Task: estimate the r2SCAN result for Hf3N2 [R3m].
Answer: average volume per atom 13.9 A^3/atom

Task: estimate the r2SCAN result for Rh4PdAl5 [P4/mmm].
Answer: average volume per atom 13.4 A^3/atom

Task: estimate the r2SCAN result for Cm(SO4)F [Pnma].
Answer: average volume per atom 14.4 A^3/atom

Q: What does r2SCAN+U give for Cs2KFeOF5 [I4mm]?
A: The average volume per atom is 18.1 A^3/atom.

Q: What does r2SCAN give for Y2ZnAl2 [Immm]?
A: The average volume per atom is 22.2 A^3/atom.

Task: estimate the r2SCAN result for HfRh3H [Pm-3m].
Answer: average volume per atom 12.4 A^3/atom

Q: What does r2SCAN give for EuNiN [P42/mmc]?
A: The average volume per atom is 15.6 A^3/atom.

Task: estimate the r2SCAN+rVV10 result for Be(IO3)2 [C2/c].
Answer: average volume per atom 14.7 A^3/atom

Task: estimate the r2SCAN result for WNi6Pd [P4/mmm].
Answer: average volume per atom 11.6 A^3/atom

Q: What does r2SCAN give for CaInAlF6 [P312]?
A: The average volume per atom is 16.9 A^3/atom.

Q: What does r2SCAN give for ZrCuGa [Imm2]?
A: The average volume per atom is 16.4 A^3/atom.

Task: estimate the r2SCAN result for YbHfO3 [Pnma].
Answer: average volume per atom 12.7 A^3/atom

Q: What does r2SCAN give for NaNp2F8 [C2/m]?
A: The average volume per atom is 12.7 A^3/atom.

Task: estimate the r2SCAN+rVV10 result for La4P2SeCl [P2/m].
Answer: average volume per atom 27.4 A^3/atom

Task: estimate the r2SCAN+U result for Tl2MnVF6 [Fm-3m].
Answer: average volume per atom 15.0 A^3/atom

Task: estimate the r2SCAN result for Zr2Ta3Fe [P63/mmc].
Answer: average volume per atom 18.8 A^3/atom

Q: What does r2SCAN give for Cs2Tl3NpO6 [C2/m]?
A: The average volume per atom is 22.4 A^3/atom.

Task: estimate the r2SCAN result for ZnInGa3 [I4mm].
Answer: average volume per atom 19.4 A^3/atom

Q: What does r2SCAN give for TiVMoGa [F-43m]?
A: The average volume per atom is 14.9 A^3/atom.

Task: estimate the r2SCAN+U result for BaSrFeO4 [Cmcm].
Answer: average volume per atom 14.2 A^3/atom

Q: What does r2SCAN give for Co4Ni15Al [P4/mmm]?
A: The average volume per atom is 10.7 A^3/atom.

Task: estimate the r2SCAN result for ScBC [Immm].
Answer: average volume per atom 9.0 A^3/atom

Q: What does r2SCAN+rVV10 give for GaTeI7 [Pc]?
A: The average volume per atom is 44.8 A^3/atom.

Task: estimate the r2SCAN result for CaPdCu4 [F-43m].
Answer: average volume per atom 14.4 A^3/atom